With MACE-MPA-0 (machine-learned potential), we obtain for monoclinic Ge2SeSnTe2(010) (Cm) (slab thickness = 4.2 Å) a surface formation energy of 0.14 J/m2.
Calculations on the (111) surface of antifluorite Li2Te (Fm-3m) (11.3 Å film) with SevenNet-0 (machine-learned potential) yield a surface formation energy of 0.23 J/m2.
Calculations on the (100) surface of tetragonal WO3 (P4/ncc) (13.4 Å film) with DFT (PBE) yield a surface formation energy of 0.79 J/m2.
With DFT (PBEsol), we obtain for orthorhombic Ca2MgPdZn(100) (Imm2) (slab thickness = 6.5 Å) a surface formation energy of 0.86 J/m2.
With DFT-LDA, we obtain for the (11-20) surface of RbScO2 (R-3m) (8.0 Å film) a surface formation energy of 1.09 J/m2.
With DFT (PBE), we obtain for tetragonal CNZr2(110) (P4/mmm) (slab thickness = 9.2 Å) (remark: doubtful: it includes the strain energy of another functional's geometry) a surface formation energy of 1.38 J/m2.
Calculations on Ni(001) (slab thickness = 5.3 Å) with PET-OMat-S (machine-learned potential) yield a surface formation energy of 2.46 J/m2. When Ni (Fm-3m) is measured, the mean surface energy is 2.28 J/m² (crystal-vapor).
With DFT (PBEsol), we obtain for monoclinic AgNaO2(100) (C2/m) (slab thickness = 11.2 Å) a surface formation energy of 0.25 J/m2.
Calculations on rhombohedral AuPt(10-10) (R-3m) (slab thickness = 5.7 Å) with PET-OMat-S (machine-learned potential) yield a surface formation energy of 1.26 J/m2.
Calculations on rhombohedral AuCoLi2Mg4(11-20) (R-3m) (slab thickness = 9.0 Å) with DFT (PBEsol) yield a surface formation energy of 1.01 J/m2.
Calculations on a (001)-oriented surface of molybdomenite (O3PbSe) (slab thickness = 12.8 Å) with PET-OMAD-S (machine-learned potential) yield a surface formation energy of 0.16 J/m2.
With PET-OMat-S (machine-learned potential), we obtain for the (100) surface of Ga2PAs (P-4m2) (5.9 Å film) a surface formation energy of 0.67 J/m2.
With PET-MAD-S 1.6 (machine-learned potential), we obtain for rhombohedral Al2GaIn2Sb5(11-20) (R3m) (slab thickness = 6.8 Å) a surface formation energy of 0.56 J/m2.
With DFT (PBEsol), we obtain for hexagonal C2HfSi(10-10) (P63mc) (slab thickness = 14.6 Å) (remark: doubtful: it includes the strain energy of another functional's geometry) a surface formation energy of 1.51 J/m2.
With SCAN, we obtain for trigonal AlGaP2(11-20) (P3m1) (slab thickness = 7.6 Å) (remark: doubtful: it includes the strain energy of another functional's geometry) a surface formation energy of 0.90 J/m2.
Calculations on the (100) surface of Co2ZrSi2 (I4/mmm) (7.4 Å film) with DFT-LDA (remark: doubtful: it includes the strain energy of another functional's geometry) yield a surface formation energy of 2.99 J/m2.
Calculations on rhombohedral Pb2SeTe(11-20) (R-3m) (slab thickness = 6.8 Å) with DFT (PBE) yield a surface formation energy of 0.45 J/m2.
Calculations on monoclinic GeHfNiSi(010) (P21/m) (slab thickness = 3.7 Å) with DFT (PBE) (remark: doubtful: it includes the strain energy of another functional's geometry) yield a surface formation energy of 1.49 J/m2.
Calculations on orthorhombic Al2Cd(100) (Immm) (slab thickness = 7.2 Å) with MACE-MPA-0 (machine-learned potential) yield a surface formation energy of 0.65 J/m2.
Calculations on zinc-blende AlP(110) (F-43m) (slab thickness = 11.6 Å) with r2SCAN meta-GGA (remark: doubtful: it includes the strain energy of another functional's geometry) yield a surface formation energy of 1.05 J/m2.
Calculations on hexagonal MoNiP2(10-10) (P63/mmc) (slab thickness = 8.7 Å) with PET-OMat-S (machine-learned potential) yield a surface formation energy of 1.45 J/m2.
With DFT (PBEsol), we obtain for trigonal IrRu(10-11) (P-3m1) (slab thickness = 9.1 Å) a surface formation energy of 3.72 J/m2.
Calculations on tetragonal O6Sr2TiZr(100) (I4/m) (slab thickness = 11.1 Å) with LDA+U (remark: doubtful: it includes the strain energy of another functional's geometry) yield a surface formation energy of 1.52 J/m2.
Calculations on B2 MoW(110) (slab thickness = 13.3 Å) with DFT (PBEsol) yield a surface formation energy of 3.34 J/m2.
Calculations on hexagonal BBeTi(11-20) (P-6m2) (slab thickness = 6.6 Å) with DFT (PBE) yield a surface formation energy of 3.30 J/m2.
Calculations on tetragonal S2Ti(110) (I-42d) (slab thickness = 9.6 Å) with DFT (PBE) (remark: doubtful: the cells may differ in a second way, such as a distortion that only some of them made, so their differences needn't come from the stated change) yield a surface formation energy of 0.06 J/m2.
Calculations on hexagonal MoPb2(0001) (P6222) (slab thickness = 7.6 Å) with r2SCAN meta-GGA yield a surface formation energy of 0.19 J/m2.
Calculations on tetragonal HfSiTe(100) (P4/nmm) (slab thickness = 7.3 Å) with RPBE (remark: doubtful: it includes the strain energy of another functional's geometry) yield a surface formation energy of 1.28 J/m2.
With EAM (force field), we obtain for tetragonal Mo3W(110) (P4/mmm) (slab thickness = 6.7 Å) a surface formation energy of 2.28 J/m2.
With r2SCAN meta-GGA, we obtain for orthorhombic AuGe4K3(100) (Pmmn) (slab thickness = 16.4 Å) (remark: doubtful: it includes the strain energy of another functional's geometry) a surface formation energy of 0.37 J/m2.
With r2SCAN meta-GGA, we obtain for monoclinic Ag2Pt3(001) (C2/m) (slab thickness = 9.0 Å) a surface formation energy of 1.32 J/m2.
With DFT (PBEsol), we obtain for rhombohedral GaInTe2(11-20) (R-3m) (slab thickness = 8.5 Å) a surface formation energy of 0.32 J/m2.